formula  space group  case  functional  remark  result
Ir(111) with a quarter monolayer of O adsorbed at fcc hollows in a (2×2) pattern  -  surface Ir atom (bonded to H and 9 Ir; 1.2 Å below the adsorbate-free surface's top heavy atom) beside intact adsorbed SiHMe3, surface coverage 0.98 nm⁻²  r²SCAN on r²SCAN+rVV10 geometries  at best metastable, as a reacted form is lower  ground-state Bader charge of Ir -0.02 e; Bader charge of Ir with the core hole (hole charge included) -0.18 e
α-quartz SiO2  P3221  interstitial Ir, charge -1, atom: Ir with 2 O at 2.05 to 2.12 Å and 2 Si at 2.28 Å, part of the defect  r²SCAN  -  ground-state Bader charge of Ir -0.74 e
one Ir atom on free-standing monolayer 1H-MoTe2 with one Mo vacancy  -  where it lands  r²SCAN+rVV10  -  Q_B(Ir) -0.43 e; Hirshfeld moment on Ir 0.01 μ_B; total magnetic moment 1 μ_B; shortest Ir–Te interatomic distance 2.45 Å
additional iridium atom in the amorphous Si3N4 matrix  -  charge state 0, averaged over cells  r²SCAN  a learned potential made the glass  q_Bader(Ir) at the migration saddle -0.48 e; M_tot (migration transition state) 1 μ_B; nearest-neighbour distance of Ir at the migration saddle point 2.09 Å; glass strain energy at the top of the migration barrier 3.19 eV
lone iridium (Ir) atom on free-standing pristine monolayer 1H-MoS2, lattice stretched 4% in both in-plane directions  -  as adsorbed  r²SCAN+rVV10  -  Q_B(Ir) 0.18 e; Hirshfeld moment on Ir 0.48 μ_B; total magnetic moment 1 μ_B; shortest Ir–S interatomic distance 2.22 Å; shortest Ir–Mo interatomic distance 2.63 Å
additional iridium atom in the amorphous Zr41Si11N48 matrix  -  geometry-optimized from the largest cavities, site average  r²SCAN  a learned potential made the glass  Bader partial charge of iridium at rest, not at the saddle point -1.54 e; atomic volume of Ir at its relaxed site from Bader analysis 25.6 Å³; magnetic moment of Ir at rest 0.0 μ_B; distance from Ir to its nearest neighbor at rest 2.19 Å
one Ir atom on free-standing monolayer 1T-HfSe2 with two Se vacancies, one in each face and as close as they can be  -  where it lands  r²SCAN+rVV10  -  Q_B(Ir) -1.21 e; shortest Ir–Hf interatomic distance 2.52 Å
one Ir atom on suspended single-layer 1H-TaS2 with two vertically aligned S vacancies, one per face  -  as adsorbed  rev-vdW-DF2  -  Q_B(Ir) -0.91 e; Hirshfeld moment on Ir 0.00 μ_B; total magnetic moment 0 μ_B; shortest Ir–Ta interatomic distance 2.45 Å